Relaxed structures from a DFT study of these cases:
- atomic S on the Si-terminated TaSi2(10-12) surface; 1.0 S atoms/nm²
- subsurface interstitial S under the Si-terminated TaSi2(10-12) surface; 1.0 S atoms/nm²
- inward diffusion of S at the Si-terminated TaSi2(10-12) surface; 1.0 S atoms/nm²
- outward diffusion of S at the Si-terminated TaSi2(10-12) surface; 1.0 S atoms/nm²
- the transition state for diffusion of S into the Si-terminated TaSi2(10-12) surface; 1.0 S atoms/nm²

They can include metastable forms, forms that only their symmetry keeps from distorting, and reference structures, such as a clean host or a free molecule. Many lattices were held, and may come from another functional. Learned potentials proposed many of the starting structures, and made any amorphous part.

A slab (1 S, 52 Si and 24 Ta atoms), relaxed in rev-vdW-DF2 with the first 24 atoms held:
77
Lattice="9.6002 0 0 0 10.607 0 0 0 23.9" pbc="T T F"
Si 1.147 6.573 5.538
Si 5.947 6.573 5.538
Si 3.547 10.157 5.5
Si 8.347 10.157 5.5
Si 2.4 2.47 5.988
Si 7.2 2.47 5.988
Si 3.654 5.536 6.361
Si 8.454 5.536 6.361
Ta 1.2 9.047 6.38
Ta 6 9.047 6.38
Ta 0 1.433 6.81
Ta 4.8 1.433 6.81
Ta 1.2 4.425 7.24
Ta 6 4.425 7.24
Si 3.654 7.937 7.259
Si 8.454 7.937 7.259
Si 2.4 0.395 7.632
Si 7.2 0.395 7.632
Si 3.547 3.315 8.12
Si 8.347 3.315 8.12
Si 1.147 6.899 8.082
Si 5.947 6.899 8.082
Si 0 9.819 8.569
Si 4.8 9.819 8.569
Si 1.258 2.28 8.922
Si 6.053 2.265 8.931
Ta 3.582 5.791 8.988
Ta 8.389 5.788 8.983
Ta 2.403 8.759 9.412
Ta 7.199 8.774 9.424
Ta 3.592 1.159 9.827
Ta 8.402 1.169 9.848
Si 1.239 4.668 9.832
Si 6.037 4.681 9.825
Si 0.007 7.75 10.239
Si 4.796 7.753 10.22
Si 1.144 0.045 10.607
Si 5.942 0.062 10.729
Si 3.541 3.645 10.687
Si 8.333 3.659 10.679
Si 2.366 6.591 11.172
Si 7.183 6.583 11.159
Ta 1.218 2.495 11.573
Ta 5.988 2.551 11.557
Si 3.677 9.639 11.556
Si 8.442 9.634 11.561
Ta 4.783 5.56 11.975
Ta 9.584 5.562 11.967
Si 3.725 1.436 12.414
Si 8.366 1.453 12.439
Ta 5.993 8.524 12.413
Ta 1.196 8.599 12.454
Si 2.39 4.522 12.77
Si 7.15 4.525 12.787
S 1.082 0.4 13.282
Si 3.55 7.438 13.278
Si 8.333 7.424 13.308
Si 5.977 0.34 13.396
Si 9.558 3.357 13.625
Si 4.77 3.272 13.834
Ta 3.518 9.918 14.142
Ta 8.473 9.867 14.132
Si 1.176 6.339 14.225
Si 6.006 6.449 14.288
Ta 2.374 2.212 14.473
Ta 7.167 2.363 14.495
Ta 8.404 5.23 14.916
Ta 3.605 5.284 14.905
Si 6.02 8.922 15.072
Si 1.261 8.616 15.167
Si 4.888 1.297 15.392
Si 5.941 4.41 15.725
Si 8.709 7.632 15.737
Si 3.874 7.72 15.698
Si 1.058 0.33 15.751
Si 1.31 4.369 15.772
Si 9.434 2.447 15.86
